Calculated properties

r²SCAN+rVV10//rev-vdW-DF2 gives hydrogen adatom on hydrogen-precovered rhodium (211) (11.2 × 10¹⁴ preadsorbed atoms/cm²) (1.07 nm² cell) (remark: the same calculation in rev-vdW-DF2 missed its lab check on clean surfaces; the slab's lower magnetic state isn't used) a formation energy (against H2(g)) of -0.57 eV and a change in adsorption energy from the clean surface (positive if weaker) of 0.10 eV. RPBE//r²SCAN+rVV10 predicts that the reaction NH3(g) + C2H5* → NH2* + C2H6(g) (exchange with a surface group; the molecule's H atom bonds to the surface group's C atom, and the rest of the molecule stays on the surface) at a surface Ga atom on otherwise clean GaN(112̄0) surface (a neighbouring N bears H, 1.14 nm² cell) (remark: not checked against measurements; the barrier may be largely the molecule's release from another site) has an activation barrier (from the adsorbed state) of 1.95 eV, a transition-state energy (relative to the separated reactants) of 0.73 eV and a reverse barrier (from the adsorbed products) of 0.38 eV. DFT-PBEsol predicts that the band of the C-H stretch of CH3 bonded to C (the lower in wavenumber of 2 such; one mode per cell) at the reacting site after the step ZnEt2 → ZnEt* + Et* on Mo(110) (clean) (1.1 nm² cell) (remark: the product may have lower forms) has a mean length of the stretching bonds of 1.183 Å. DFT-r2SCAN predicts that a Zn atom (bonded to 5 O; 3.49 Å from the defect) at interstitial H (charge -1; as H on metal; nearest metals Zn at 1.9 Å, In at 1.9 Å, Zn at 1.9 Å, Zn at 3.2 Å and Zn at 3.2 Å) in amorphous In-Zn oxide (In:Zn = 1:2) (remark: such values missed their lab check; a learned potential made the glass; usually not the lowest form at this charge; includes a lasting rearrangement of the glass) has a quadrupole coupling C_Q of ⁶⁷Zn of 24.2 MHz and a field-gradient asymmetry η of 0.20. r²SCAN on HSE06 geometries predicts that a Pd atom occupying an Al lattice site (PdAl) in wurtzite aluminium nitride (charge 0, spin 3/2, about C3v symmetry, nucleus: Al with 4 N at 1.89 to 1.91 Å, 4.98 Å from the atom with the most spin) has a quadrupole coupling eQVzz/h of ²⁷Al of 2.41 MHz and a net spin on the atom (in its Voronoi cell) of 0.003 electrons. RPBE//r²SCAN+rVV10 predicts that the etch reaction LaF3(s) + 2 Htfac(g) → LaF(tfac)2(g) + 2 HF(g) (tfac = trifluoroacetylacetonate) of bulk LaF₃ crystal [P-3c1] (remark: only r2SCAN+rVV10 has a lab check's verdict) has an overall reaction energy per atom removed of 2.08 eV. rev-vdW-DF2//r²SCAN+rVV10 predicts that the reaction SiH4(g) → SiH3* + H* (dissociative adsorption; SiH3 goes to the In atom and H to the N atom) at two top atoms that face each other across a trough (bare In and bare N) on clean (101̄0) face of InN (1.61 nm² cell) (remark: r2SCAN+rVV10 missed its lab check on barriers; a lower path may exist) has an activation barrier (from the adsorbed state) of 0.46 eV, a transition-state energy (relative to the separated reactants) of 0.08 eV and an overall barrier (largest rise from any state to a later one) of 0.46 eV. r²SCAN+rVV10 gives a single W adatom on bare TiC(100) (remark: this method missed its lab check on metal adatoms) an adsorption energy from the free atom (negative if bound) of -4.917 eV. PBEsol ΔSCF on r²SCAN geometries predicts that an Al atom (bonded to 1 N at 1.84 Å and 7 Ti at 2.79 to 3.17 Å; bonded to the added N; in the electrode's outer plane) at N on O's site (1.6 Å into the amorphous HfO2 from the electrode's outer plane) in a stack of amorphous HfO2 between Ti3AlC(001) electrodes (remark: atoms' shifts narrowly missed their lab check; one small model of the interface; the stack's own moments are left out) has a core-level Al 2p binding energy (from the Fermi level, calibrated to one measured line) of 72.73 eV. DFT-r2SCAN gives an O atom (bonded to 1 Ga and 2 Zn; 3.03 Å from the defect) at an O vacancy holding one H (charge +1; as H on metal; the missing O was bonded to 1 In, 1 Ga and 2 Zn; nearest metals Ga at 1.8 Å, Zn at 2.2 Å, In at 2.5 Å, Zn at 2.9 Å and Ga at 3.2 Å) in a-InGaZnO (In:Ga:Zn = 1:1:2) (remark: such values missed their lab check; a learned potential made the glass) a quadrupole coupling C_Q of ¹⁷O of 4.37 MHz and a field-gradient asymmetry η of 0.47. harmonic transition-state theory on optB88-vdW//rev-vdW-DF2 gives the reaction RuF5* → RuF4* + F* on Al-terminated RuAl(100) precovered with 4.7 C2H5 per nm² (1.07 nm² cell) (remark: the same calculation in rev-vdW-DF2 missed its lab check on clean surfaces' barriers; the layer rearranges into a higher form than its reference, and a lower one may exist; may be too fast, as any rise to the separated fragments isn't counted) a log10 of the reaction probability per collision from the gas (300 °C, if the layer doesn't block it) of 0.0. r²SCAN + a Boltzmann size-effect model gives MoCo₂B₄ [Immm] ((011) top surface, current along [100], single crystal with fully diffuse surfaces) (remark: not checked against measurements; its bulk resistivity comes from a calculation that missed its lab check) a square-wire resistivity at 295 K (5 nm wide) of 38.0 μΩ cm, a square-wire resistivity at 295 K (10 nm wide) of 24.3 μΩ cm and a square-wire resistivity at 295 K (20 nm wide) of 17.2 μΩ cm. r²SCAN-D4//ωB97X-D3(BJ) gives the gas-phase ion-pair formation e⁻ + MgH(NMe2) → MgH⁻ + NMe2⁺ (rearranged) + e⁻ (remark: not checked against measurements) a thermochemical threshold energy at 0 K of 7.90 eV. r²SCAN+rVV10 gives antipolar orthorhombic (Pbca) Hf0.5Zr0.5O2 with Er on 6.25% of the cation sites and compensating vacancies on 1.56% of the O sites (clamped to the polar phase's (001) plane at 0% biaxial strain, in its own lowest orientation, one quasi-random Hf15Zr15Er2O63 cell) a volume per cation site of 33.76 Å³ and a mean in-plane stress (positive if tensile) of 1.6 GPa. DFT-r2SCAN predicts that Sb substitution for Si at the (114)[11̄0] symmetric tilt GB in C11b-type MoSi₂ (substituting for Si 3.5 Å from the boundary plane, one solute atom per 0.81 nm²) (remark: not checked against measurements) has a segregation energy from a substitutional site in bulk MoSi2 (negative if bound) of -0.05 eV. LAK on r²SCAN geometries predicts that an In atom (bonded to 5 O; to 6 O without the defect; 2.51 Å from the defect) at an O vacancy (charge +2; the missing O was bonded to 2 In and 1 Ga; nearest metals Ga at 2.0 Å, In at 2.5 Å, In at 3.0 Å, In at 3.2 Å and Ga at 3.4 Å) in indium gallium oxide (amorphous, 3 In per 1 Ga) (remark: such values missed their lab check, which had only other elements; a learned potential made the glass; includes a lasting rearrangement of the glass) has a quadrupole coupling C_Q of ¹¹⁵In of -278 MHz.